{"formula": "Sr2Pd2ZnGa", "sg": "Ibam, orthorhombic", "xc": "r²SCAN", "absolute value of the nuclear quadrupole coupling constant of palladium [MHz]": 24.9, "highest ν_NQR(Pd) [MHz]": 6.67, "Vzz(Zn) [×10²¹ V/m²]": -0.45, "EFG asymmetry parameter η at the Zn site": 0.08, "absolute value of the nuclear quadrupole coupling constant of zinc [MHz]": 1.33, "highest ν_NQR(Zn) [MHz]": 0.398}
{"formula": "C12H12BrNO5", "sg": "P2_1, monoclinic", "xc": "r2SCAN+rVV10", "absolute value of the nuclear quadrupole coupling constant of bromine [MHz]": 554, "highest ν_NQR(Br) [MHz]": 278}
{"formula": "Ac3Al2MoO9", "sg": "P-3m1, trigonal", "xc": "r2SCAN+U", "absolute value of the nuclear quadrupole coupling constant of molybdenum [MHz]": 0.682, "highest ν_NQR(Mo) [MHz]": 0.205}
{"formula": "Hf2ZrFe9", "sg": "R-3m, rhombohedral", "xc": "r²SCAN", "absolute value of the nuclear quadrupole coupling constant of zirconium [MHz]": 27.8, "highest ν_NQR(Zr) [MHz]": 8.35}